First-principles data

Within DFT-PBEsol, tetragonal perovskite KNbO₃ (+2% biaxial strain in the (110) plane) is found to have a ΔE vs. the undeformed cell of 7.024 meV/atom and a mean in-plane stress σ∥ (positive = tensile) of 4.474 GPa.

Within RPA@PBEsol, Ti₂TlN (R3m, No. 160) (remark: doubtful: it includes the strain energy of another functional's geometry) is found to have a formation energy of -0.95 eV/atom.

CoPtSi (P4/nmm) was studied in DFT-PBEsol, where its formation energy equals -0.60 eV/atom.

Within hybrid DFT (HSE06), Y4CGa2 (I4/mmm) (on the lattice of Y4CSn2) is found to have a near-Fermi-level density of states (DOS, window half-width ≈ 0.2 eV) of 0.597 states/eV per atom.

Within PET-OMAD-S (machine-learned potential), MgHg₂S₂Se (I4mm, No. 107) is found to have an elastic constant C44 of 24.04 GPa, a νH of 0.315, a longitudinal sound velocity vl (polycrystalline) of 3.686 km s⁻¹, a vt (polycrystal) of 1.917 km s⁻¹ and a θD^el of 233.3 K.

Within DFT (r2SCAN), Ag2TlFeS4 (I-4) is found to have a magnetic moment per atom of 0.61 Bohr magnetons per atom.

Within hybrid DFT (HSE06), ordered Sn₀.₅Si₄.₅C (P3m1, No. 156) (remark: doubtful: it includes the strain energy of another functional's geometry) is found to have a formation energy of 0.71 eV/atom.

Ag₂CdGeSSe₃ (P1, No. 1) was studied in TPSSh, where its calculated bandgap equals 0.84 eV.

Within DFT (r2SCAN), Nb₃Sn₂ (P4/mbm, No. 127) is found to have a formation energy of 0.02 eV/atom.

Within GW (G0W0 from HSE06), Al₂GeSe (I-42d, No. 122) (at 4 GPa) is found to have a calculated bandgap of 1.92 eV.

Within hybrid DFT (HSE06), NbTa₂Fe₃ (P4/mmm, No. 123) is found to have a volume of 15.2 Å3/atom.

Mg₂Pb₂SSe₃ (P3m1, No. 156) was studied in hybrid DFT (HSE06), where its calculated direct band gap equals 2.291 eV.